1. In3 Ru2 Sc3 (space group P31m), neutral native indium interstitial, 24-site supercell, all Δμ = 0 relative to the elemental phases: GGA-PBEsol formation energy 1.7 eV
2. Ru5 V4 Zr1 (space group P4/mmm): HSE (remark: doubtful: it includes the strain energy of another functional's geometry) formation energy -0.5 eV per atom
3. Nb2 Pt1 S8 Ti1 (space group P3m1), hafnium-for-niobium substitution (site 2 of 2), on 1 of 8 sublattice sites: HSE06+D3(BJ) substitution energy -1.6 eV
4. Au1 P1 Sr1 (space group I-4m2), neutral oxygen interstitial, 30-site supercell, all Δμ = 0 relative to the elemental phases: vdW-DF2 (remark: doubtful: it includes the strain energy of another functional's geometry) formation energy -2.8 eV
5. Au4 Ca1 Cd2 (space group I4/mmm), (1 0 0) face, 10.6 Å thick: r²SCAN computed band gap 0.0 eV
6. Si1 Zr2 (space group I4/mcm): GGA-PBEsol density of states within about 0.4 eV of the Fermi level 0.594 states/eV per atom
7. Bi1 Cs1 Na2 (space group R-3m), neutral cesium monovacancy, 32-site supercell, all Δμ = 0 relative to the elemental phases: r2SCAN+D4 formation energy 1.6 eV
8. Pt2 S6 Zr1 (space group C2/m), two-dimensional crystal, 2 layers thick: vdW-DF3-opt2 (remark: doubtful: the cells may differ in a second way, such as a distortion that only some of them made, so their differences needn't come from the stated change) electron affinity 5.1 eV
9. Mg2 Nb2 O7 (space group C2/m), (1 1 0) face, 10.4 Å thick: GGA-PBEsol electron affinity 4.0 eV
10. V9Ir (space group C2/m), (100) surface, 12.0 Å film: GGA-PBEsol surface energy 3.5 J/m²
11. Al3 Ga5 S4 Se4 (space group P3m1): r2SCAN+D3(BJ) lattice constant a 3.661 Å, lattice constant c 31.83 Å
12. Ca1 P1 Zn1 (space group C2/m), (1 1 0) face, 7.4 Å thick: PET-OMAD-S (machine-learned potential) surface energy 1.0 J/m²
13. Ti2Pt3Zn2 (space group R-3m), (10-11) surface, 11.2 Å film: r2SCAN+SOC work function 3.3 eV
14. Al3 Co2 Pt1 Zr3 (space group P-62m), rhodium-for-cobalt substitution, on 1 of 6 sublattice sites: GGA-PBEsol substitution energy -0.8 eV
15. Ca2 I6 Mn1, two-dimensional crystal: HSE ionization potential 7.1 eV
16. Au3 Bi4 Gd3 (space group I-43d), antimony-for-bismuth substitution, on 1 of 16 sublattice sites: HSE net spin moment of the cell 84 μB, largest spin moment on one atom 7.088 μB